Simulation summary

Crystal & Case & Theory & Remark & Result \\
\hline
reaction Ru(cymene)(tmm)* → Ru(cyclo[C(CH(CH3)2)CHCHC(CH2)CHCH])(tmm)* + H* on Ru(0001) precovered with 7.5 O per nm² & 1.59 nm² cell, cymene: p-cymene, tmm: trimethylenemethane & RPBE//rev-vdW-DF2 & the barrier may be too high, as the path starts above the reactants' lowest state; any barrier to entering the layer is left out & apparent activation barrier, referenced to the gas-phase reactant 2.11 eV \\
reaction MoO2(acac)2* → MoO2(acac)* + acac* on Mo(110) precovered with 9.1 NH per nm² & 1.75 nm² cell, acac: acetylacetonate & optB88-vdW//rev-vdW-DF2 & the same calculation in rev-vdW-DF2 missed its lab check on clean surfaces' barriers; the layer has a lower arrangement that the search missed; the barrier may be too high, as the path starts above the reactants' lowest state; the layer rearranges into a higher form than its reference, and a lower one may exist; any barrier to entering the layer is left out; only an estimate, as no saddle converged & apparent activation barrier, referenced to the gas-phase reactant -2.42 eV \\
reaction Rh(CH2CHCHCH2)(Cp)* → Rh(cyclo[CCHCHCHCH])(CH2CHCHCH2)* + H* on Rh(111) precovered with 12.7 H per nm² & A = 1.57 nm² & optB88-vdW//rev-vdW-DF2 & the same calculation in rev-vdW-DF2 missed its lab check on clean surfaces' barriers; the barrier may be too high, as the path starts above the reactants' lowest state & apparent activation barrier, referenced to the gas-phase reactant -0.57 eV; transition-state energy relative to that on the clean surface, both referenced to the gas phase 1.66 eV \\
reaction HCOOH* → HCO* + OH* on Ir(211) precovered with 1.6 hfac per nm² & 1.82 nm² cell, hfac: hexafluoroacetylacetonate & rev-vdW-DF2 & this method missed its lab check on clean surfaces' barriers; the barrier may be too high, as the path starts above the reactants' lowest state; any barrier to entering the layer is left out & apparent activation barrier, referenced to the gas-phase reactant -0.49 eV \\